Computed values

According to r²SCAN, CuAu-ordered Ga2SbAs in No. 115 has a shear modulus (VRH average) of 41.12 GPa, a Hill-averaged Young's modulus of 101.5 GPa, a single-crystal elastic constant C11 of 120.4 GPa, a single-crystal elastic constant C12 of 21.96 GPa and a single-crystal elastic constant C13 of 43.65 GPa. At the PET-OMAD-S+D3(BJ) (machine-learned potential) level, MgZnW2O8 in No. 3 shows a shear modulus (VRH average) of 62.03 GPa, a Hill-averaged Young's modulus of 164.2 GPa, a νH of 0.324, a longitudinal sound velocity vl (polycrystalline) of 5.620 km s⁻¹, a transverse sound velocity vt of the polycrystalline aggregate of 2.871 km s⁻¹ and an elastic Debye temperature θD of 433.7 K.